Relaxed structures from a DFT study of the ligand transfer F* + Si(CH3)3(NMe2) → NMe2* + SiF(CH3)3, which hands NMe2 to a top Al atom (originally bonded to 2 O and 2 F) on amorphous Al2O3 with 7.2 F per nm²

They can include metastable forms and reference structures, such as a clean host or a free molecule. Learned potentials proposed many of the starting structures, and made any amorphous part.

A slab (Al36C5F8H21NO53Si), relaxed in r2SCAN+rVV10 with the first 52 atoms held:
125
Lattice="10.3634 0 0 -0.0736 10.699 0 0 0 27.5" pbc="T T F"
H 0.559 4.656 6
H 9.607 0.713 6.199
H 5.632 10.403 6.731
O 0.467 5.129 6.829
O 9.748 10.666 6.761
H 9.216 6.821 7.071
O 5.081 10.394 7.52
H 5.85 3.325 7.611
H 1.074 0.032 7.696
O 8.667 6.339 7.703
O 9.895 2.857 7.856
O 7.309 9.059 7.923
O 7.394 1.112 8.008
O 5.21 2.731 8.013
O 2.407 3.369 8.13
Al 9.449 4.684 8.081
Al 1.776 5.05 8.104
O 2.843 6.349 8.106
Al 8.641 10.293 8.097
O 1.708 0.529 8.281
Al 1.059 2.227 8.485
Al 5.694 1.061 8.626
O 7.882 4.029 8.639
O 9.609 8.793 8.656
Al 8.473 2.212 8.85
Al 5.698 9.097 8.78
Al 8.071 7.672 8.858
O 3.776 9.044 9.201
Al 3.864 3.176 9.336
O 0.419 4.942 9.326
O 9.387 0.712 9.424
Al 3.141 7.388 9.432
O 4.031 1.361 9.509
O 6.329 7.542 9.528
Al 2.936 10.63 9.5
O 5.972 10.427 9.972
Al 6.879 4.149 10.114
O 0.801 2.328 10.245
O 5.134 4.168 10.174
Al 10.305 8.272 10.16
O 1.593 7.613 10.329
O 9.011 7.104 10.36
O 7.605 2.534 10.503
O 2.728 4.054 10.619
Al 0.226 0.58 10.739
O 4.096 6.629 10.674
Al 0.954 4.024 10.781
O 1.936 10.629 10.955
O 7.274 5.504 11.122
Al 5.875 6.843 11.183
O 9.971 9.604 11.252
Al 4.009 4.947 11.604
Al 8.888 5.881 11.685
Al 5.928 10.084 11.652
O 10.042 4.488 11.913
Al 1.972 7.349 12.039
Al 8.092 1.845 12.063
O 9.809 1.296 12.223
O 6.355 8.436 12.234
O 2.354 5.759 12.418
O 6.991 0.545 12.535
O 5.282 5.87 12.577
O 4.454 10.565 12.576
O 0.315 7.504 12.712
Al 2.617 10.448 12.682
Al 10.047 9.188 12.939
O 2.782 8.57 13.059
O 2.38 1.534 13.192
O 8.025 3.179 13.181
O 3.687 3.984 13.179
O 8.682 5.883 13.503
Al 0.649 1.318 13.566
O 0.896 10.273 13.6
Al 9.597 4.111 13.778
Al 5.586 0.567 13.898
O 5.475 2.316 13.934
O 8.787 8.599 13.934
Al 2.404 4.965 14.029
Al 7.041 8.569 13.99
Al 3.667 2.467 14.056
Al 5.178 5.922 14.287
Al 10.104 6.811 14.321
O 0.65 5.216 14.389
O 10.327 2.56 14.548
Al 6.911 3.138 14.587
Al 2.817 7.932 14.732
O 3.489 6.289 14.801
O 6.49 7.091 14.779
O 6.446 10.069 14.813
F 4.027 0.825 14.964
O 6.175 4.693 15.062
Al 7.697 5.722 15.093
F 2.714 3.452 15.245
F 1.115 7.723 15.182
O 8.56 4.134 15.388
O 7.49 1.814 15.646
F 9.057 6.668 15.808
F 3.548 8.947 15.796
F 9.42 0.558 16.038
Al 9.187 2.458 15.959
Al 7.656 0.033 16.132
F 8.048 9.14 16.534
H 4.825 0.155 17.083
H 5.477 9.274 17.381
F 9.651 2.715 17.539
H 6.008 2.168 17.586
C 5.363 10.279 17.779
N 6.777 0.228 17.936
H 9.896 9.816 18.202
H 7.519 7.75 18.262
C 6.551 1.636 18.365
H 7.506 2.137 18.528
H 4.844 10.236 18.741
H 9.737 0.746 18.845
C 9.468 10.385 19.026
C 7.264 8.204 19.217
Si 7.663 10.022 19.239
H 5.962 1.663 19.283
H 6.216 8.005 19.445
H 9.985 10.105 19.948
H 7.862 7.723 19.997
C 7.084 10.696 20.887
H 6 10.645 21.015
H 7.475 1.024 21.066
H 7.526 10.075 21.672

A slab (Al36C5F8H21NO53Si), relaxed in r2SCAN+rVV10 with the first 52 atoms held:
125
Lattice="10.3634 0 0 -0.0736 10.699 0 0 0 27.5" pbc="T T F"
H 0.559 4.656 6
H 9.607 0.713 6.199
H 5.632 10.403 6.731
O 0.467 5.129 6.829
O 9.748 10.666 6.761
H 9.216 6.821 7.071
O 5.081 10.394 7.52
H 5.85 3.325 7.611
H 1.074 0.032 7.696
O 8.667 6.339 7.703
O 9.895 2.857 7.856
O 7.309 9.059 7.923
O 7.394 1.112 8.008
O 5.21 2.731 8.013
O 2.407 3.369 8.13
Al 9.449 4.684 8.081
Al 1.776 5.05 8.104
O 2.843 6.349 8.106
Al 8.641 10.293 8.097
O 1.708 0.529 8.281
Al 1.059 2.227 8.485
Al 5.694 1.061 8.626
O 7.882 4.029 8.639
O 9.609 8.793 8.656
Al 8.473 2.212 8.85
Al 5.698 9.097 8.78
Al 8.071 7.672 8.858
O 3.776 9.044 9.201
Al 3.864 3.176 9.336
O 0.419 4.942 9.326
O 9.387 0.712 9.424
Al 3.141 7.388 9.432
O 4.031 1.361 9.509
O 6.329 7.542 9.528
Al 2.936 10.63 9.5
O 5.972 10.427 9.972
Al 6.879 4.149 10.114
O 0.801 2.328 10.245
O 5.134 4.168 10.174
Al 10.305 8.272 10.16
O 1.593 7.613 10.329
O 9.011 7.104 10.36
O 7.605 2.534 10.503
O 2.728 4.054 10.619
Al 0.226 0.58 10.739
O 4.096 6.629 10.674
Al 0.954 4.024 10.781
O 1.936 10.629 10.955
O 7.274 5.504 11.122
Al 5.875 6.843 11.183
O 9.971 9.604 11.252
Al 4.009 4.947 11.604
Al 8.888 5.879 11.684
Al 5.924 10.088 11.651
O 10.039 4.483 11.913
Al 1.977 7.352 12.042
Al 8.084 1.846 12.068
O 9.8 1.295 12.219
O 6.348 8.442 12.233
O 2.357 5.76 12.421
O 6.978 0.55 12.544
O 5.283 5.87 12.575
O 4.449 10.571 12.563
O 0.321 7.51 12.722
Al 2.615 10.457 12.683
Al 10.05 9.193 12.941
O 2.787 8.574 13.065
O 2.365 1.556 13.16
O 8.012 3.175 13.191
O 3.699 3.98 13.176
O 8.691 5.887 13.502
Al 0.644 1.326 13.556
O 0.899 10.282 13.601
Al 9.591 4.104 13.781
Al 5.569 0.555 13.904
O 8.778 8.629 13.927
O 5.467 2.302 14.002
Al 3.656 2.461 14.048
Al 2.412 4.96 14.029
Al 7.039 8.583 13.986
Al 5.185 5.923 14.285
Al 10.124 6.797 14.323
O 0.657 5.204 14.387
O 10.315 2.55 14.549
Al 6.917 3.138 14.618
Al 2.829 7.931 14.735
O 3.496 6.286 14.799
O 6.497 7.096 14.76
O 6.439 10.075 14.836
F 3.964 0.779 14.907
O 6.181 4.7 15.067
Al 7.702 5.731 15.088
F 2.708 3.445 15.237
F 1.128 7.716 15.187
O 8.563 4.144 15.389
O 7.506 1.834 15.695
F 9.065 6.679 15.8
F 3.577 8.936 15.802
Al 9.214 2.477 15.994
Al 7.652 0.043 16.159
F 9.422 0.595 16.163
F 8.092 9.165 16.549
H 5.256 1.518 17.022
H 5.441 8.246 17.139
H 4.681 10.522 17.152
F 9.783 2.828 17.516
C 5.28 0.632 17.658
H 6.834 7.327 17.693
N 6.699 0.256 17.919
C 6.009 7.957 18.024
H 7.157 2.31 18.163
H 4.77 0.871 18.594
C 7.328 1.371 18.687
H 5.349 7.376 18.673
H 9.15 9.243 18.732
H 8.402 1.22 18.777
Si 6.688 9.423 18.949
C 8.433 9.208 19.551
H 6.885 1.448 19.683
H 8.518 8.225 20.023
H 4.514 9.761 20.142
H 8.707 9.952 20.302
C 5.569 9.729 20.42
H 5.801 10.63 20.99
H 5.692 8.882 21.101

A slab (Al36C5F8H21NO53Si), relaxed in r2SCAN+rVV10 with the first 52 atoms held:
125
Lattice="10.3634 0 0 -0.0736 10.699 0 0 0 27.5" pbc="T T F"
H 0.559 4.656 6
H 9.607 0.713 6.199
H 5.632 10.403 6.731
O 0.467 5.129 6.829
O 9.748 10.666 6.761
H 9.216 6.821 7.071
O 5.081 10.394 7.52
H 5.85 3.325 7.611
H 1.074 0.032 7.696
O 8.667 6.339 7.703
O 9.895 2.857 7.856
O 7.309 9.059 7.923
O 7.394 1.112 8.008
O 5.21 2.731 8.013
O 2.407 3.369 8.13
Al 9.449 4.684 8.081
Al 1.776 5.05 8.104
O 2.843 6.349 8.106
Al 8.641 10.293 8.097
O 1.708 0.529 8.281
Al 1.059 2.227 8.485
Al 5.694 1.061 8.626
O 7.882 4.029 8.639
O 9.609 8.793 8.656
Al 8.473 2.212 8.85
Al 5.698 9.097 8.78
Al 8.071 7.672 8.858
O 3.776 9.044 9.201
Al 3.864 3.176 9.336
O 0.419 4.942 9.326
O 9.387 0.712 9.424
Al 3.141 7.388 9.432
O 4.031 1.361 9.509
O 6.329 7.542 9.528
Al 2.936 10.63 9.5
O 5.972 10.427 9.972
Al 6.879 4.149 10.114
O 0.801 2.328 10.245
O 5.134 4.168 10.174
Al 10.305 8.272 10.16
O 1.593 7.613 10.329
O 9.011 7.104 10.36
O 7.605 2.534 10.503
O 2.728 4.054 10.619
Al 0.226 0.58 10.739
O 4.096 6.629 10.674
Al 0.954 4.024 10.781
O 1.936 10.629 10.955
O 7.274 5.504 11.122
Al 5.875 6.843 11.183
O 9.971 9.604 11.252
Al 4.009 4.947 11.604
Al 5.925 10.096 11.647
Al 8.881 5.913 11.672
O 10.038 4.548 11.878
Al 1.973 7.33 12.039
Al 8.115 1.837 12.076
O 6.366 8.445 12.223
O 9.804 1.232 12.279
O 2.364 5.733 12.417
O 6.97 0.552 12.565
O 5.287 5.872 12.581
O 4.45 10.565 12.565
O 0.31 7.515 12.696
Al 2.601 10.439 12.684
Al 10.05 9.201 12.926
O 2.834 8.524 13.041
O 8.033 3.192 13.17
O 3.721 3.96 13.202
O 2.392 1.486 13.294
O 8.681 5.924 13.494
O 0.962 10.199 13.533
Al 0.625 1.245 13.743
Al 9.633 4.224 13.692
Al 5.555 0.538 13.894
Al 7.043 8.547 13.946
Al 2.396 4.955 14.039
O 8.795 8.609 13.955
O 5.526 2.278 14.139
Al 3.672 2.455 14.112
O 0.155 2.839 14.317
Al 5.185 5.883 14.293
Al 10.101 6.893 14.332
O 0.665 5.345 14.398
Al 7.026 3.126 14.641
Al 2.822 7.906 14.711
O 3.5 6.262 14.808
O 6.496 7.089 14.776
O 6.411 10.022 14.844
F 4.044 0.742 14.994
O 6.221 4.68 15.08
Al 7.719 5.724 15.084
F 1.116 7.798 15.187
F 2.754 3.47 15.296
F 10.212 0.813 15.389
O 8.61 4.142 15.365
O 7.802 1.754 15.636
Al 9.494 2.515 15.782
F 9.027 6.715 15.822
F 3.575 8.884 15.795
Al 7.436 0.109 16.145
F 8.492 9.704 16.648
H 4.432 10.632 16.984
H 5.473 2.107 17.145
F 9.985 2.686 17.36
H 5.33 9.193 17.442
C 5.092 10.212 17.736
N 6.419 0.33 17.825
C 6.022 1.755 18.021
H 6.906 2.377 18.16
H 7.702 8.188 18.302
H 9.723 0.018 18.535
H 4.575 10.203 18.699
H 5.366 1.846 18.889
H 9.099 1.539 19.152
C 9.083 0.458 19.298
C 7.321 8.566 19.251
Si 7.312 10.424 19.292
H 6.338 8.134 19.444
H 7.994 8.213 20.038
H 9.527 0.253 20.277
H 5.396 0.069 20.805
C 6.459 0.316 20.806
H 6.562 1.391 20.963
H 6.828 10.519 21.675

A slab (Al36C2F7H12NO53), relaxed in r2SCAN+rVV10 with the first 52 atoms held:
111
Lattice="10.3634 0 0 -0.0736 10.699 0 0 0 27.5" pbc="T T F"
H 0.559 4.656 6
H 9.607 0.713 6.199
H 5.632 10.403 6.731
O 0.467 5.129 6.829
O 9.748 10.666 6.761
H 9.216 6.821 7.071
O 5.081 10.394 7.52
H 5.85 3.325 7.611
H 1.074 0.032 7.696
O 8.667 6.339 7.703
O 9.895 2.857 7.856
O 7.309 9.059 7.923
O 7.394 1.112 8.008
O 5.21 2.731 8.013
O 2.407 3.369 8.13
Al 9.449 4.684 8.081
Al 1.776 5.05 8.104
O 2.843 6.349 8.106
Al 8.641 10.293 8.097
O 1.708 0.529 8.281
Al 1.059 2.227 8.485
Al 5.694 1.061 8.626
O 7.882 4.029 8.639
O 9.609 8.793 8.656
Al 8.473 2.212 8.85
Al 5.698 9.097 8.78
Al 8.071 7.672 8.858
O 3.776 9.044 9.201
Al 3.864 3.176 9.336
O 0.419 4.942 9.326
O 9.387 0.712 9.424
Al 3.141 7.388 9.432
O 4.031 1.361 9.509
O 6.329 7.542 9.528
Al 2.936 10.63 9.5
O 5.972 10.427 9.972
Al 6.879 4.149 10.114
O 0.801 2.328 10.245
O 5.134 4.168 10.174
Al 10.305 8.272 10.16
O 1.593 7.613 10.329
O 9.011 7.104 10.36
O 7.605 2.534 10.503
O 2.728 4.054 10.619
Al 0.226 0.58 10.739
O 4.096 6.629 10.674
Al 0.954 4.024 10.781
O 1.936 10.629 10.955
O 7.274 5.504 11.122
Al 5.875 6.843 11.183
O 9.971 9.604 11.252
Al 4.009 4.947 11.604
Al 5.909 10.119 11.649
Al 8.889 5.892 11.679
O 10.036 4.497 11.904
Al 1.991 7.337 12.038
Al 8.093 1.86 12.081
O 9.792 1.274 12.247
O 6.339 8.452 12.2
O 2.368 5.739 12.418
O 6.952 0.589 12.539
O 5.286 5.868 12.578
O 4.432 10.579 12.569
O 0.323 7.494 12.701
Al 2.588 10.453 12.691
Al 10.048 9.173 12.929
O 2.828 8.539 13.047
O 8.03 3.186 13.233
O 3.713 3.947 13.183
O 2.308 1.516 13.273
O 8.698 5.896 13.501
O 0.946 10.2 13.55
Al 0.538 1.223 13.694
Al 9.628 4.155 13.746
Al 5.526 0.53 13.929
Al 7.028 8.543 13.904
O 8.771 8.583 13.917
Al 2.423 4.948 14.033
O 5.472 2.276 14.1
Al 3.625 2.438 14.095
Al 5.188 5.9 14.289
Al 10.138 6.827 14.321
O 0.673 5.249 14.386
O 0.008 2.662 14.535
Al 6.922 3.123 14.64
Al 2.864 7.921 14.723
O 3.507 6.262 14.8
O 6.487 7.104 14.753
O 6.518 10.059 14.759
F 9.511 0.314 15.009
F 3.987 0.732 14.951
O 6.228 4.703 15.065
Al 7.714 5.777 15.089
F 1.152 7.742 15.175
F 2.711 3.473 15.263
O 8.635 4.259 15.45
O 7.69 1.871 15.72
Al 7.92 0.084 15.762
F 9.06 6.766 15.795
F 3.681 8.902 15.754
Al 9.291 2.703 15.965
H 6.08 9.036 17.206
N 8.054 9.775 17.195
F 9.98 2.341 17.41
H 10.077 10.287 17.492
H 7.299 7.908 17.828
C 7.004 8.97 17.783
C 9.293 9.675 17.942
H 9.649 8.635 17.974
H 6.782 9.278 18.814
H 9.17 10.014 18.979

A slab (Al36C5F8H21NO53Si), relaxed in r2SCAN+rVV10 with the first 52 atoms held:
125
Lattice="10.3634 0 0 -0.0736 10.699 0 0 0 27.5" pbc="T T F"
H 0.559 4.656 6
H 9.607 0.713 6.199
H 5.632 10.403 6.731
O 0.467 5.129 6.829
O 9.748 10.666 6.761
H 9.216 6.821 7.071
O 5.081 10.394 7.52
H 5.85 3.325 7.611
H 1.074 0.032 7.696
O 8.667 6.339 7.703
O 9.895 2.857 7.856
O 7.309 9.059 7.923
O 7.394 1.112 8.008
O 5.21 2.731 8.013
O 2.407 3.369 8.13
Al 9.449 4.684 8.081
Al 1.776 5.05 8.104
O 2.843 6.349 8.106
Al 8.641 10.293 8.097
O 1.708 0.529 8.281
Al 1.059 2.227 8.485
Al 5.694 1.061 8.626
O 7.882 4.029 8.639
O 9.609 8.793 8.656
Al 8.473 2.212 8.85
Al 5.698 9.097 8.78
Al 8.071 7.672 8.858
O 3.776 9.044 9.201
Al 3.864 3.176 9.336
O 0.419 4.942 9.326
O 9.387 0.712 9.424
Al 3.141 7.388 9.432
O 4.031 1.361 9.509
O 6.329 7.542 9.528
Al 2.936 10.63 9.5
O 5.972 10.427 9.972
Al 6.879 4.149 10.114
O 0.801 2.328 10.245
O 5.134 4.168 10.174
Al 10.305 8.272 10.16
O 1.593 7.613 10.329
O 9.011 7.104 10.36
O 7.605 2.534 10.503
O 2.728 4.054 10.619
Al 0.226 0.58 10.739
O 4.096 6.629 10.674
Al 0.954 4.024 10.781
O 1.936 10.629 10.955
O 7.274 5.504 11.122
Al 5.875 6.843 11.183
O 9.971 9.604 11.252
Al 4.009 4.947 11.604
Al 5.929 10.096 11.646
Al 8.88 5.893 11.709
O 10.044 4.502 11.913
Al 1.974 7.353 12.042
Al 8.097 1.852 12.068
O 9.807 1.288 12.23
O 6.35 8.435 12.209
O 2.368 5.765 12.424
O 6.985 0.558 12.533
O 5.288 5.871 12.575
O 4.453 10.561 12.567
O 0.315 7.521 12.728
Al 2.613 10.444 12.682
Al 10.042 9.204 12.948
O 2.807 8.564 13.051
O 2.382 1.53 13.204
O 8.039 3.184 13.198
O 3.698 3.96 13.162
O 8.709 5.898 13.54
Al 0.645 1.307 13.581
O 0.92 10.265 13.583
Al 9.601 4.152 13.775
Al 5.562 0.545 13.901
Al 7.035 8.538 13.924
O 5.486 2.296 13.975
Al 2.443 4.959 14.026
O 8.762 8.696 13.961
Al 3.672 2.456 14.062
Al 5.233 5.923 14.284
Al 10.164 6.778 14.323
O 0.697 5.208 14.395
O -0.001 2.604 14.519
Al 6.915 3.151 14.583
Al 2.876 7.92 14.72
O 3.536 6.272 14.793
O 6.517 7.103 14.793
O 6.48 10.045 14.777
F 4.031 0.785 14.954
O 6.197 4.685 15.067
F 1.179 7.716 15.174
F 2.763 3.459 15.261
Al 7.706 5.752 15.334
O 8.627 4.17 15.43
F 9.463 0.391 15.597
O 7.549 1.858 15.67
F 9.158 6.767 15.804
F 3.656 8.917 15.768
Al 7.754 0.088 15.915
Al 9.238 2.519 15.917
F 7.301 5.857 17.204
H 5.532 9.432 17.194
H 4.208 5.18 17.262
F 9.801 2.447 17.47
N 7.553 9.957 17.469
H 6.155 2.93 17.607
H 4.577 6.827 17.803
C 6.34 9.314 17.917
C 4.631 5.771 18.077
H 6.496 8.235 18.062
H 9.526 10.338 18.085
C 8.627 9.827 18.43
H 7.655 3.141 18.523
C 6.598 3.418 18.476
Si 6.357 5.245 18.469
H 8.883 8.77 18.604
H 5.995 9.721 18.881
H 3.993 5.622 18.953
H 6.11 3.005 19.364
H 8.352 10.261 19.404
H 8.159 5.815 20.032
C 7.093 6.043 19.963
H 6.974 7.126 19.963
H 6.613 5.65 20.863

A slab (Al36C5F8H21NO53Si), relaxed in r2SCAN+rVV10 with the first 52 atoms held:
125
Lattice="10.3634 0 0 -0.0736 10.699 0 0 0 27.5" pbc="T T F"
H 0.559 4.656 6
H 9.607 0.713 6.199
H 5.632 10.403 6.731
O 0.467 5.129 6.829
O 9.748 10.666 6.761
H 9.216 6.821 7.071
O 5.081 10.394 7.52
H 5.85 3.325 7.611
H 1.074 0.032 7.696
O 8.667 6.339 7.703
O 9.895 2.857 7.856
O 7.309 9.059 7.923
O 7.394 1.112 8.008
O 5.21 2.731 8.013
O 2.407 3.369 8.13
Al 9.449 4.684 8.081
Al 1.776 5.05 8.104
O 2.843 6.349 8.106
Al 8.641 10.293 8.097
O 1.708 0.529 8.281
Al 1.059 2.227 8.485
Al 5.694 1.061 8.626
O 7.882 4.029 8.639
O 9.609 8.793 8.656
Al 8.473 2.212 8.85
Al 5.698 9.097 8.78
Al 8.071 7.672 8.858
O 3.776 9.044 9.201
Al 3.864 3.176 9.336
O 0.419 4.942 9.326
O 9.387 0.712 9.424
Al 3.141 7.388 9.432
O 4.031 1.361 9.509
O 6.329 7.542 9.528
Al 2.936 10.63 9.5
O 5.972 10.427 9.972
Al 6.879 4.149 10.114
O 0.801 2.328 10.245
O 5.134 4.168 10.174
Al 10.305 8.272 10.16
O 1.593 7.613 10.329
O 9.011 7.104 10.36
O 7.605 2.534 10.503
O 2.728 4.054 10.619
Al 0.226 0.58 10.739
O 4.096 6.629 10.674
Al 0.954 4.024 10.781
O 1.936 10.629 10.955
O 7.274 5.504 11.122
Al 5.875 6.843 11.183
O 9.971 9.604 11.252
Al 4.009 4.947 11.604
Al 5.926 10.094 11.647
Al 8.882 5.912 11.675
O 10.044 4.549 11.883
Al 1.97 7.332 12.037
Al 8.116 1.836 12.076
O 6.368 8.447 12.229
O 9.805 1.232 12.278
O 2.366 5.739 12.419
O 6.974 0.548 12.565
O 5.288 5.87 12.58
O 4.449 10.569 12.561
O 0.311 7.519 12.704
Al 2.601 10.439 12.679
Al 10.048 9.205 12.93
O 2.841 8.526 13.024
O 8.039 3.193 13.17
O 3.712 3.958 13.193
O 2.389 1.483 13.295
O 8.691 5.925 13.5
O 0.968 10.195 13.532
Al 0.62 1.24 13.741
Al 9.641 4.222 13.702
Al 5.553 0.544 13.887
Al 2.404 4.956 14.039
Al 7.046 8.562 13.956
O 8.797 8.623 13.97
O 5.521 2.286 14.108
Al 3.669 2.456 14.101
O 0.158 2.832 14.332
Al 5.198 5.891 14.292
Al 10.116 6.893 14.338
O 0.675 5.344 14.405
Al 7.016 3.131 14.628
Al 2.856 7.907 14.691
O 3.512 6.259 14.807
O 6.508 7.093 14.772
O 6.389 10.03 14.856
F 4.05 0.757 15.001
O 6.227 4.685 15.08
Al 7.73 5.727 15.09
F 1.155 7.801 15.188
F 2.767 3.469 15.299
F 10.16 0.785 15.352
O 8.616 4.141 15.37
O 7.765 1.763 15.628
F 3.705 8.879 15.712
Al 9.47 2.488 15.776
F 9.045 6.718 15.824
Al 7.331 0.149 16.194
F 8.36 9.771 16.793
H 5.694 8.272 16.92
H 4.848 1.86 16.987
H 3.278 10.688 17.063
F 9.937 2.591 17.371
H 6.327 2.71 17.501
C 5.619 1.92 17.752
N 6.346 0.62 17.86
C 5.772 8.384 18.001
C 3.402 10.453 18.117
H 8.233 1.517 18.349
H 6.812 8.223 18.294
H 2.77 9.585 18.323
H 5.16 7.599 18.455
Si 5.146 10.031 18.581
H 3.099 0.585 18.717
H 5.149 2.172 18.707
C 7.502 0.845 18.802
H 7.916 10.597 19.021
H 7.136 1.298 19.724
C 5.279 10.139 20.442
H 5.128 0.438 20.826
H 6.249 9.83 20.833
H 4.526 9.464 20.858
